* TiMnIrGe (space group F-43m), (100) surface, ending in half a plane of MnIr over TiGe, from the bulk band edges: r²SCAN electron affinity 3.17 eV
* CuGa4AlTe8(001) slab (space group P-42m, #111), half a plane of Cu termination above 2 Te, from the bulk band edges: r²SCAN+rVV10 electron affinity 4.49 eV
* yttrium carbodiimide (Y2(CN2)3) (space group C2/m, #12), (010)-oriented surface, Y2(CN2)3 termination above Y2(CN2)3, from the bulk band edges: r²SCAN electron affinity 2.74 eV
* CdBeS2 (space group I-42d), (102) surface, ending in S over Cd2Be2S2, from the bulk band edges: r²SCAN electron affinity 3.50 eV
* LaSiAs3(010) slab (space group Pna2_1, #33), As termination above Si2As, from the bulk band edges: r²SCAN electron affinity 5.22 eV
* euclase (BeAlSiO4(OH)), (010)-oriented surface, BeOH termination above O, from the bulk band edges: HSE06 electron affinity 0.69 eV
* PbCl2-type barium bromide chloride(001) slab, Cl termination above Ba, from the bulk band edges: r²SCAN+rVV10 electron affinity 1.24 eV
* NaInS2(10-14) slab (space group R-3m, #166), S termination above NaIn, from the bulk band edges: r²SCAN electron affinity 3.40 eV